{"formula": "Tl2AlCr2Te6", "sg": "C2/m, No. 12", "xc": "r2SCAN+rVV10", "N(E_F) with SOC [per eV per atom]": 0.28}
{"formula": "RbTl2CdF5", "sg": "Immm, No. 71", "xc": "r2SCAN shifted to the HSE06 gap", "lowest photon energy with direct absorption coefficient α_dir ≥ 1 μm⁻¹ [eV]": 4.70, "calculated blueshift of the absorption onset from the bandgap [eV]": 0.23, "lowest photon energy with direct absorption coefficient α_dir ≥ 10 μm⁻¹ [eV]": 4.98, "linear absorption coefficient (direct transitions, 589 nm) [per μm]": 0.00, "theoretical maximum power conversion efficiency of a 0.5 μm thick solar cell from direct absorption [%]": 0.0}